DFT results

orthorhombic Fe₂Ni₂ZnB₄ [Immm]; r²SCAN; crystal density: 7.21 g cm⁻³; cohesion energy: 5.20 eV/atom; N(E_F): 0.267 per eV per atom
monoclinic LiMnF₄ [P2/c]; r²SCAN; net magnetic moment μ: 0.00 Bohr magnetons per atom
rhombohedral erbium oxyfluoride (ErOF) [R3̄m]; HSE (remark: 4f levels left out); theoretical lowest direct bandgap: 6.91 eV
zinc-blende GeSi [F-43m]; HSE; theoretical band gap E_g: 1.10 eV [experimental value: Si0.5Ge0.5 (alloy, amorphous): optical gap 1.45 eV (film, hydrogenated a-Si,Ge:H, about 50 at.% Ge, glow discharge, Tauc plot)]
monoclinic Ca₂MnTcO₆ [C2/m]; r²SCAN; net magnetic moment μ: 0.00 Bohr magnetons per atom
monoclinic Sc₄NiPt [P2₁/m]; r²SCAN; net magnetic moment μ: 0.00 Bohr magnetons per atom
tetragonal lithium orthosilicate (Li₄SiO₄) [P4̄2₁c]; r²SCAN; volume: 9.2 Å3/atom
KCoO2 [Cmcm]; r2SCAN+rVV10; shear modulus of elasticity: 21 GPa; Young's modulus: 53 GPa
hexagonal Na₂Fe₃Ni₉As₇ [P6̄]; r²SCAN; crystal density: 7.32 g cm⁻³; energy above the lowest-energy combination of other phases: 61 meV per atom; cohesion energy: 3.98 eV/atom; N(E_F): 0.54 per eV per atom
rhombohedral LiSnF₃ [R3m]; r²SCAN; clamped-ion permittivity ε_∞ computed with the r2SCAN functional: 2.98
tetragonal W₂NiIr₄Ga [I4/mmm]; r²SCAN; formation energy per atom: -0.30 eV/atom
rhombohedral BiPtSe [R3m]; r2SCAN+D4; crystal density: 10.23 g cm⁻³; energy above the lowest-energy combination of other phases: 121 meV per atom; N(E_F): 0.40 per eV per atom
monoclinic Tl₂PdI₄Br₂ [Pc]; HSE; theoretical band gap E_g: 0.86 eV
monoclinic Ba₄BeHgAs₄ [C2/m]; r2SCAN+rVV10; crystal density: 5.13 g cm⁻³; energy above the lowest-energy combination of other phases: 71 meV per atom; cohesion energy: 3.61 eV/atom
monoclinic KCr₃S₅ [C2/m]; r²SCAN; formation energy per atom: -1.18 eV/atom
HfMn2Si2 [I4/mmm]; r²SCAN; crystal density: 8.06 g cm⁻³; energy above the lowest-energy combination of other phases: 15 meV per atom; cohesion energy: 4.99 eV/atom; N(E_F): 0.38 per eV per atom
tetragonal yttrium chromate(V) (YCrO₄) [I4₁/amd]; r2SCAN+U+rVV10; theoretical lowest direct bandgap: 0.61 eV
tetragonal Ba(OH)Cl·2H₂O [P4/nmm]; GGA-PBEsol; volume: 11.7 Å3/atom
rhombohedral YZrAsSe [R3m]; r²SCAN; crystal density: 6.19 g cm⁻³; energy above the lowest-energy combination of other phases: 111 meV per atom; cohesion energy: 5.42 eV/atom; N(E_F): 0.50 per eV per atom
hexagonal BaIn₂As₂ [P6₃/mmc]; r²SCAN; formation energy per atom: -0.81 eV/atom
double perovskite Sr₂TiMoO₆ [Fm3̄m], double counting: following, kelvin: 600; PBEsol+DMFT at 600 K; smaller of the magnetic-ion shares of the valence and conduction band edge states in DMFT, taken as 0 when no gap exists or a wide band sets it: 0.0 %
KPrS2 [R-3m]; HSE (remark: 4f levels left out); theoretical lowest direct bandgap: 3.57 eV
NaMnN2 [I-42d]; r²SCAN; largest site-resolved magnetic moment: 1.46 μ_B; net magnetization: 0.00 T; spin polarization ratio at the Fermi energy (absolute value): 0.0 %; energy by which FM order is favored over the best competing order: -21 meV per magnetic atom
ZnAlF5 [Immm]; r²SCAN; crystal density: 3.87 g cm⁻³; energy above the lowest-energy combination of other phases: 43 meV per atom; cohesion energy: 4.63 eV/atom
monoclinic HfOCl₂ [P2₁/m]; r2SCAN+rVV10; net magnetic moment μ: 0.00 Bohr magnetons per atom
triclinic PbMo₆Se₆S₂ [P1]; r²SCAN; formation energy per atom: -0.67 eV/atom
CaMgCdAs2 [P3m1]; an optimally tuned hybrid (PBE-based, with a spin-orbit correction); theoretical difference between the minimum direct gap and the fundamental gap with the optimally tuned hybrid functional: 0.00 eV
triclinic Ti₅Se₄S₂Cl₈ [P1̄]; r2SCAN+rVV10; net magnetic moment μ: 0.00 Bohr magnetons per atom
trigonal SrCa₂Br₆ [P321]; HSE; theoretical lowest direct bandgap: 5.76 eV
orthorhombic FeOsO₄ [Cmmm]; r²SCAN; volume: 10.6 Å3/atom
monoclinic Cu₂ZnB₂S₅ [Cm]; HSE; theoretical band gap E_g: 1.61 eV
cubic potassium hexafluorogermanate (K₂GeF₆) [Fm3̄m]; HSE; theoretical lowest direct bandgap: 8.84 eV